First-principles data

- free pair of neutral magnesium and cadmium atoms, lowest electronic state found, unrestricted calculation: scalar-relativistic r²SCAN (remark: spin-contaminated, so the true ground state's may differ) net number of unpaired spins (1 Å apart) 2
- an isolated pair of neutral In and Sb atoms, lowest electronic state found, spin-unrestricted: scalar-relativistic r²SCAN net number of unpaired spins (2.6 Å apart) 2
- free pair of neutral sodium and antimony atoms, lowest electronic state found, unrestricted calculation: scalar-relativistic r²SCAN net number of unpaired spins (0.2 Å apart) 2, net number of unpaired spins (0.25 Å apart) 2, net number of unpaired spins (0.3 Å apart) 2, net number of unpaired spins (0.35 Å apart) 0.00, net number of unpaired spins (0.4 Å apart) 0.00, net number of unpaired spins (0.45 Å apart) 0.00
- an isolated pair of neutral He and Sc atoms, lowest electronic state found, spin-unrestricted: scalar-relativistic ωB97M-V (remark: unlike r2SCAN's) net number of unpaired spins (0.6 Å apart) 1, net number of unpaired spins (0.7 Å apart) 1
- free pair of neutral magnesium and krypton atoms, lowest electronic state found, unrestricted calculation: scalar-relativistic r²SCAN (remark: spin-contaminated, so the true ground state's may differ) net number of unpaired spins (0.3 Å apart) 0.00, net number of unpaired spins (0.35 Å apart) 0.00, net number of unpaired spins (0.4 Å apart) 0.00, net number of unpaired spins (0.45 Å apart) 0.00, net number of unpaired spins (0.5 Å apart) 0.00, net number of unpaired spins (0.6 Å apart) 0.00
- free pair of neutral zinc and ruthenium atoms, lowest electronic state found, unrestricted calculation: scalar-relativistic Hartree-Fock (remark: unlike r2SCAN's) net number of unpaired spins (0.45 Å apart) 2, net number of unpaired spins (0.5 Å apart) 2, net number of unpaired spins (1.4 Å apart) 2, net number of unpaired spins (1.8 Å apart) 4, net number of unpaired spins (2 Å apart) 4
- free pair of neutral magnesium and tin atoms, lowest electronic state found, unrestricted calculation: scalar-relativistic Hartree-Fock (remark: unlike r2SCAN's) net number of unpaired spins (0.8 Å apart) 2
- an isolated pair of neutral Sb and Te atoms, lowest electronic state found, spin-unrestricted: scalar-relativistic r²SCAN net number of unpaired spins (0.8 Å apart) 3, net number of unpaired spins (0.9 Å apart) 1, net number of unpaired spins (1 Å apart) 1, net number of unpaired spins (1.1 Å apart) 1, net number of unpaired spins (1.2 Å apart) 1, net number of unpaired spins (1.3 Å apart) 1
- free pair of neutral boron and krypton atoms, lowest electronic state found, unrestricted calculation: scalar-relativistic r²SCAN net number of unpaired spins (0.9 Å apart) 1, net number of unpaired spins (1 Å apart) 1, net number of unpaired spins (1.1 Å apart) 1, net number of unpaired spins (1.2 Å apart) 1, net number of unpaired spins (1.3 Å apart) 1, net number of unpaired spins (1.4 Å apart) 1
- an isolated pair of neutral Mn and Sr atoms, lowest electronic state found, spin-unrestricted: scalar-relativistic CCSD(T) (remark: less sure, as one determinant describes the pair poorly; unlike r2SCAN's) net number of unpaired spins (2.4 Å apart) 5
- an isolated pair of neutral Li and Xe atoms, lowest electronic state found, spin-unrestricted: scalar-relativistic PBE0 (remark: unlike r2SCAN's) net number of unpaired spins (0.1 Å apart) 1
- free pair of neutral zirconium and ruthenium atoms, lowest electronic state found, unrestricted calculation: scalar-relativistic r²SCAN net number of unpaired spins (0.9 Å apart) 0.00, net number of unpaired spins (1 Å apart) 0.00, net number of unpaired spins (1.1 Å apart) 0.00, net number of unpaired spins (1.2 Å apart) 0.00, net number of unpaired spins (1.8 Å apart) 0.00, net number of unpaired spins (2 Å apart) 0.00
- free pair of neutral cobalt and molybdenum atoms, lowest electronic state found, unrestricted calculation: scalar-relativistic r²SCAN net number of unpaired spins (1.2 Å apart) 3, net number of unpaired spins (1.3 Å apart) 3, net number of unpaired spins (1.4 Å apart) 3, net number of unpaired spins (1.5 Å apart) 3, net number of unpaired spins (1.6 Å apart) 3, net number of unpaired spins (1.8 Å apart) 3
- an isolated pair of neutral He and Lu atoms, lowest electronic state found, spin-unrestricted: scalar-relativistic r²SCAN net number of unpaired spins (1.2 Å apart) 1, net number of unpaired spins (1.3 Å apart) 1, net number of unpaired spins (1.4 Å apart) 1, net number of unpaired spins (1.5 Å apart) 1, net number of unpaired spins (1.6 Å apart) 1, net number of unpaired spins (1.8 Å apart) 1
- an isolated pair of neutral Co and Hf atoms, lowest electronic state found, spin-unrestricted: scalar-relativistic r²SCAN (remark: spin-contaminated, so the true ground state's may differ) net number of unpaired spins (0.8 Å apart) 1, net number of unpaired spins (2 Å apart) 1
- free pair of neutral magnesium and tellurium atoms, lowest electronic state found, unrestricted calculation: scalar-relativistic r²SCAN (remark: the basis may hold a barely bound electron too tightly) net number of unpaired spins (0.4 Å apart) 2